In1 La2 O6 Sc1 (P21/c) was studied in GGA-PBE, where its mean atomic volume equals 14.0 Å³/atom.

N at the S position (N_S) (site 1 of 4) in Cd5 S4 Se1 (Cm) (1/12 substitution) was studied in r²SCAN (remark: doubtful: the moment doesn't fit the electron count, so bands are partly filled on this k-mesh), where its total spin moment m_s of the cell equals 0.554 μB and its maximum site-projected spin moment equals 0.151 μB.

Within GGA-PBEsol, the (111) facet of Cu (Fm-3m) (film 10.3 angstroms in thickness) is found to have a mean nearest-neighbour (NN) spacing of 2.510 angstrom, a film thickness t from the outermost nuclear positions of 8.193 angstrom and a shortest interatomic distance d_min of 2.510 angstrom.

Within LDA, the (100) facet of Cd2 S1 Se1 (Pmn21) (film 6.2 angstroms in thickness) is found to have a mean nearest-neighbour (NN) spacing of 2.478 angstrom, a film thickness t from the outermost nuclear positions of 4.593 angstrom and a shortest interatomic distance d_min of 2.422 angstrom.